Q: What does DFT-HSE06 give for Cu2In3 (P-3m1) (remark: without LO-TO splitting)?
A: The highest Γ-point phonon frequency is 166 cm^-1.

Q: What does DFT-r2SCAN give for AlF4Ga3O4 (P-6m2, No. 187)?
A: The formation energy per atom is -2.63 eV atom⁻¹.

Q: What does MS-B86bl give for Ta (Im-3m) (-1% biaxial strain in the (111) plane)?
A: The ρλ perpendicular to the c-axis is 4.122 10⁻¹⁶ Ω m², the c-axis resistivity–mean free path product is 4.055 10⁻¹⁶ Ω m², the E_strain is 3.021 meV atom⁻¹ and the mean in-plane stress σ_∥ (positive = tensile) is -2.854 GPa.

Task: estimate the DFT-PBEsol result for ScGaAl2N4 (scandium gallium aluminum nitride) (R3m, No. 160) (remark: doubtful).
Answer: CBM effective mass 0.26 mₑ

Task: estimate the GW (G0W0@PBEsol) result for Br4GeK2 (C2/m, No. 12).
Answer: calculated E_g (direct) 4.000 eV

Task: estimate the DFT-r2SCAN result for greenockite (cadmium sulphide) ((11-20)-plane biaxial strain: +1.5%).
Answer: strain along the (11-20) plane normal -1.659 %

Q: What does MACE-MPA-0 (machine-learned potential) give for CaSnWO6 (calcium tin tungsten oxide) (P312, No. 149)?
A: The average volume per atom is 14.0 Å^3/atom.

Task: estimate the DFT-r2SCAN result for Ru2CuAl (P4/mmm) (remark: doubtful).
Answer: mean Fermi velocity ⟨v_F⟩ 3.975 10⁵ m/s

Q: What does PET-OMat-S (machine-learned potential) give for the Pd-Tl compound Pd5Tl (Cmmm, No. 65)?
A: The softest optical mode frequency at q = 0 (negative if unstable) is 93.49 cm^-1.

Q: What does DFT-PBEsol give for SnZn4Se5 (tin zinc selenide) (I-4m2, No. 119)?
A: The average volume per atom is 24.7 Å^3/atom.

Q: What does DFT (LDA) give for In5GaTe4 (C2/m)?
A: The N(E) within ~0.4 eV of E_F is 0.325 states/eV per atom and the E_mix (ref. In3Te2 and Ga3Te2, both R-3m) is 4.111 meV atom⁻¹.

Task: estimate the DFT-PBEsol result for Cu3Te2 (copper telluride) (R32, No. 155).
Answer: N(E) within ~0.2 eV of E_F 0.636 states/eV per atom, elastic stiffness constant C11 133.4 GPa, elastic stiffness constant C12 73.79 GPa, elastic stiffness constant C13 54.24 GPa, elastic stiffness constant C33 86.20 GPa and elastic stiffness constant C44 -2.69 GPa

Q: What does DFT-PBEsol give for the Hf-Mo-Pd compound Hf2MoPd (P4/mmm, No. 123)?
A: The electron-phonon resistivity at 300 K is 17.0 uOhm cm.

Q: What does DFT-r2SCAN give for BaCa2MgO (barium calcium magnesium oxide) (P4/mmm, No. 123)?
A: The softest optical mode frequency at q = 0 (negative if unstable) is 87.98 cm^-1.

Q: What does PET-OMat-S+D3(BJ) (machine-learned potential) give for CuInS2 (P3m1)?
A: The relative energy vs. the I-42d polymorph is 67.41 meV atom⁻¹.

Task: estimate the DFT-PBEsol result for TbRu2B2 (terbium ruthenium boride) (I4/mmm, No. 139) (remark: without LO-TO splitting).
Answer: highest Γ-point phonon frequency 564 cm^-1